DFT results

## hexagonal ZnCoLa (10-10) surface in P-62m, #189, 18.2 Å film
r2SCAN+rVV10 results
electron work function: 2.75 eV

## InAgAuY, (110) film, about 10 Å thick, with Cd for the outermost Ag
DFT-PBEsol results
electron work function: 4.02 eV

## hexagonal CrTaB₄ (11-20) surface in P6/mmm, #191, 7.6 Å film
hybrid DFT (HSE06) results
remark: doubtful
electron work function: 5.23 eV

## trigonal Cu₅Ni (11-20) surface in P-3m1, #164, 7.5 Å film
DFT (r2SCAN) results
electron work function: 4.41 eV

## hexagonal Nb₄B₂SnGe (11-20) surface in P-6m2, #187, 6.5 Å film
DFT (r2SCAN) results
electron work function: 4.04 eV

## tetragonal SnSr₂Sb₂ (100) surface in P4/mbm, #127, 16.4 Å film
MS-B86bl results
remark: doubtful
electron work function: 2.87 eV

## CuPd₃Ba₃, (001) film, about 15 Å thick (on the ordered crystal's own axes), with Au for the outermost Pd
MS0 results
electron work function: 2.29 eV

## tetragonal Mn₃Nb₂Ta (110) surface in P4/mmm, #123, 8.6 Å film
hybrid DFT (HSE06) results
electron work function: 4.62 eV